intermetallic OsAl (#221), molybdenum impurity atoms dissolved, chemical-potential range limited by precipitation of the pure elements or by vacancies forming spontaneously, without other compounds as competing phases by PBEsol on r2SCAN geometries (remark: the same calculation in r2SCAN missed its lab check) → activation energy for Al-vacancy-mediated diffusion at equilibrium under Os-rich conditions, referenced to the most stable site 7.20 eV, activation energy for Al-vacancy-mediated diffusion at equilibrium under Al-rich conditions, referenced to the most stable site 8.28 eV
PtAl₂ (platinum dialuminide) (#225), antimony impurity atoms dissolved, chemical-potential range limited by precipitation of the pure elements or by vacancies forming spontaneously, without other compounds as competing phases by RPBE on r2SCAN geometries (remark: the same calculation in r2SCAN missed its lab check) → activation energy for Al-vacancy-mediated diffusion at equilibrium under Pt-rich conditions, referenced to the most stable site 1.68 eV, activation energy for Al-vacancy-mediated diffusion at equilibrium under Al-rich conditions, referenced to the most stable site 4.19 eV
RhAl (rhodium aluminide) (#221), ruthenium impurity atoms dissolved, chemical-potential range limited by precipitation of the pure elements or by vacancies forming spontaneously, without other compounds as competing phases by RPBE on r2SCAN geometries (remark: the same calculation in r2SCAN missed its lab check; this route is in doubt) → activation energy for Al-vacancy-mediated diffusion at equilibrium under Rh-rich conditions, referenced to the most stable site 3.37 eV, activation energy for Al-vacancy-mediated diffusion at equilibrium under Al-rich conditions, referenced to the most stable site 8.13 eV